DFT results

Compound; System; Functional; Remark; E_ads (negative if bound) [eV]; Coverage-induced change in adsorption energy from the clean surface (positive if weaker) [eV]
Al(CH3)3 on Br-precovered Mo(321) (6.3 Br/nm²); in-plane cell area 1.11 nm²; optB88-vdW//rev-vdW-DF2; "the same calculation in rev-vdW-DF2 missed its lab check on clean surfaces; an adsorbed state may be short-lived"; -0.56; 1.81